Computed values

compound & space group & system & theory & remark & result \\
\hline
Bi$_{2}$FeO$_{6}$ & Pnnm & - & DFT-PBEsol & - & power reflection coefficient at 589 nm 32.13 %; refractive index at a wavelength of 589 nm 2.862; imaginary part of the refractive index at 589 nm 1.398; refractive index at a wavelength of 193 nm 1.844; imaginary part of the refractive index at 193 nm 1.465 \\
wurtzite GaAs & P63mc & +5.4% shear strain between [0001] and [1-100] & GFN1-xTB (tight binding) & - & strain energy 5.275 meV/atom; tangential stress 1.319 GPa \\
GaCr$_{4}$Te$_{4}$Se$_{4}$ & F$\bar{4}$3m & - & MS1 & doubtful: the run may have ended in a false, metastable or unconverged electronic or spin state & formation energy per atom -0.2 eV atom⁻¹ \\
SnCdAg$_{2}$Te$_{4}$ & I$\bar{4}$2m & -1% uniaxial strain along [001] & M11 & - & strong-absorption edge at α = 10 × 10⁴ cm⁻¹ 4.634 eV; power reflection coefficient at 589 nm 16.42 %; refractive index at a wavelength of 589 nm 2.363; imaginary part of the refractive index at 589 nm 0.000; refractive index at a wavelength of 193 nm 2.484; imaginary part of the refractive index at 193 nm 0.851 \\